DFT results

BaBr3I3Pb2 in P-6, #174 by DFT-r2SCAN (remark: doubtful: the cell and its end members may not have kept one structure) => energy of mixing ΔE_mix (reference states: BaBrI and PbBrI, both in space group P-62m) 8.897 meV per atom